Simulation summary

scalar-relativistic r2SCAN predicts that a two-atom system of uncharged Cl and As in free space (lowest of the calculated electronic states) has an energy of the highest occupied orbital at an internuclear distance of 0.2 Å of -3.97 eV, an energy of the highest occupied orbital at an internuclear distance of 0.25 Å of -4.36 eV, an energy of the highest occupied orbital at an internuclear distance of 0.3 Å of -4.15 eV, an energy of the highest occupied orbital at an internuclear distance of 0.35 Å of -5.31 eV, an energy of the highest occupied orbital at an internuclear distance of 0.4 Å of -3.66 eV and an energy of the highest occupied orbital at an internuclear distance of 0.45 Å of -2.88 eV.
r2SCAN+rVV10 gives tricarbonyl(2,3-dimethylbutadiene)ruthenium adsorbed on a full inhibitor layer of ethanol (bound by EtOH → C2H5O* + ½ H2; 4.7 per nm²), less one molecule per cell, on clean Cu(111) surface (1.48 nm² periodic slab model) a shortest adsorbate–surface H–Cu distance (H of the adsorbate, Cu of the surface) of 2.91 Å, a precursor Ru height relative to the top of the undisturbed layer (highest heavy atom) of 3.0 Å and a total Bader charge of the adsorbed molecule of -0.06 e.
r2SCAN on r2SCAN+rVV10 geometries predicts that an O atom (in a molecule with no bond to the surface; bonded to C; one of 3 alike) of intact adsorbed tricarbonyl(1,3-cyclohexadiene)ruthenium on amorphous SiO₂ surface with OH at an areal density of 4.1 nm⁻² (0.69 nm⁻² coverage) (remark: one small patch, and a learned potential made the glass; the surface is metastable, as it has a lower form) has a Q_Bader of O (ground state) of -1.16 e, a net Bader charge of the core-ionized oxygen atom, core-hole charge included of -0.69 e, an extra electrons in the adsorbate's Bader volumes with the core hole relative to the ground state (overestimate of charge transfer) of 0.05 and a range of initial-state O 1s core-level shifts among like atoms (max − min) of 0.35 eV.
r2SCAN+rVV10 predicts that Ni_6 on fully CH₃-terminated Si(111) (one CH₃ on each top Si atom) (remark: this method missed its lab check; reactions weren't searched for, so a lower one may exist) has a relative energy of the surface-bond-cleaving geometry versus the lowest-lying intact geometry of -1.45 eV.
transition-state theory on rev-vdW-DF2//r2SCAN+rVV10 predicts that the reaction HfCp(NMe2)3 → Hf(C5H5)(NMe2)2* + NMe2* (HfCp(NMe2)3 = (cyclopentadienyl)tris(dimethylamido)hafnium) at a full inhibitor layer of 3-hexyne (bound by hexyne → C6H9* + ½ H2; 3.2 per nm²) on clean Ru(0001) surface (1.57 nm² supercell, gas pressure 10 Pa) (remark: not checked against measurements; from a constrained structure, not a true saddle; the inhibitors move aside, over an unknown barrier; with estimated vibrations) has a base-10 logarithm of the unimolecular rate constant from the adsorbed state in s⁻¹ at 250 °C of -26.7.
r2SCAN+rVV10 on rev-vdW-DF2 geometries gives an ordered monolayer of the thiol C10H5F17S (R-SH → RS* + H*, R = 1H,1H,2H,2H-perfluorodecyl, H* on a surface anion) on unmodified Cu₂O (111) surface (1.61 molecules/nm², 1 per cell) (remark: not checked against measurements; a non-stoichiometric surface may be more stable; includes a rearrangement of the surface) a reaction energy per molecule relative to the uncoated surface and gas-phase molecules (negative = favorable) of -2.91 eV.
B2GP-PLYP-D3(BJ)//ωB97X-D3(BJ) gives the gas-phase dissociation nPrOH → CH3CH2CHOH + H (parent molecule: 1-propanol) (remark: not checked against measurements) a D_0 of 3.93 eV.
optB88-vdW//rev-vdW-DF2 predicts that the dissociation of adsorbed CH₃C(CH₂)NCCHN into adsorbed CH₃C(CH)NCCHN and H on the Co/Si-terminated CoSi(100) surface (remark: not checked against measurements) has an energy of reaction with all species adsorbed separately of 0.51 eV.
r2SCAN gives B migration by the interstitial mechanism in TiN in Fm-3m (at the highest saddle for diffusion in three dimensions, B next to 2 N) (remark: rough, from a coarse k-mesh) a V_rel of 11.3 Å3.
r2SCAN gives SiGe (F-43m) with Bi on 6.25% of the Si sites (1.5×10²¹ cm⁻³) (ordered alloy, periodic array of neutral dopants, at the undoped r2SCAN lattice, site symmetry -43m) (remark: not checked against measurements) an average bond length around Bi of 2.681 Å, a magnitude of the Bi off-centring from the lattice site of 0.00 Å and an average first-nearest-neighbor (1NN) distance at the host site prior to substitution of 2.402 Å.
HSE06-D3(BJ)//r2SCAN+rVV10 gives the etch step (*GeF)(*Si)2SiF + HF(g) → (*Si)2SiF2 + *GeHF (HF breaking the Si-Ge dimer bond) on Si0.5Ge0.5(100)-(2×1), with one F on each dimer atom (at the Si that starts bonded to F at 1.60, Si at 2.35, Si at 2.36 and Ge at 2.47 Å, whose 2.47 Å bond breaks, 1.22 nm² cell) (remark: its k-points omit Γ, so the gap may be too wide; one random arrangement of the alloy) a calculated HOMO–LUMO gap of the thin slab before the step, including surface states of 1.82 eV, an E_HOMO − E_vac of the slab before reaction of -7.38 eV, a position of the slab's lowest empty level prior to reaction, with the vacuum level set to zero of -5.55 eV, a calculated thin-slab bandgap (transition state, surface states included) of 1.80 eV and a calculated energy gap Eg of the thin slab with its surface states after reaction, before product desorption of 1.92 eV.
transition-state theory on optB88-vdW//r2SCAN+rVV10 predicts that the reaction GaCl3 → GaCl2* + Cl* at a full inhibitor layer of (dimethylamino)trimethylsilane (bound by SiMe3(NMe2) → SiC5H14N* + ½ H2; 2.0 per nm²) on bare Mo(110) (1.54 nm² cell, gas at 10 Pa) (remark: not checked against measurements; a lower path may exist; from a constrained structure, not a true saddle; other bonds change too; the inhibitors move aside, over an unknown barrier; the top may be a constrained point on the way into the layer; with estimated vibrations) has a log10(net TOF / s⁻¹) at 150 °C, without competing reactions of -8.8, a log10(net TOF / s⁻¹) at 250 °C, without competing reactions of -4.6 and a log10(net TOF / s⁻¹) at 350 °C, without competing reactions of -1.7.